Simulation summary

Within DFT (LDA), TaReS$_{2}$Te$_{2}$ [P3m1, No. 156] (ε$_{biax}$ = +0.75% in the (0001) plane) is found to have a density of states within about 0.2 eV of the Fermi level of 0.849 states/eV per atom.

Within PBE+SOC, HfWC$_{2}$ [P4/mmm, No. 123] (cell parameters taken from HfTaC$_{2}$) is found to have a density of states within about 0.2 eV of the Fermi level of 0.377 states/eV per atom and a mean Fermi velocity of 7.202 10⁵ m/s.

Within SevenNet-l3i5 (machine-learned potential), RuCo7 [Amm2] (-1% uniaxial strain along [010]) is found to have an energy relative to the unstrained cell of 1.019 meV/atom and a uniaxial stress, positive in tension of -2.878 GPa.

V4CN3 [Pm-3m] was studied in DFT-PBE, where its density of states within about 0.2 eV of the Fermi level equals 0.782 states/eV per atom, its shear modulus (Hill average) equals 171.6 GPa, its Young's modulus (Hill average) equals 435.6 GPa, its elastic constant C11 equals 589.1 GPa, its elastic constant C12 equals 176.9 GPa and its elastic constant C44 equals 151.8 GPa.

monoclinic InSe was studied in r2SCAN+D3(BJ), where its volume equals 26.9 Å³ per atom.

Within TPSS, SrSnSb [R3, No. 146] (remark: doubtful: it includes the strain energy of another functional's geometry) is found to have an energy of formation of -0.48 eV per atom.

An isolated sheet of NiBr$_{2}$ (cell parameters taken from NiCl$_{2}$) was studied in DFT (LDA) (remark: without LO-TO splitting), where its top optical phonon equals 240 cm⁻¹.

Within PET-OMAD-S+D3(BJ) (machine-learned potential), ordered GaTe$_{0.5}$Se$_{0.25}$S$_{0.25}$ [P3m1, No. 156] is found to have an energy of formation of -0.39 eV per atom.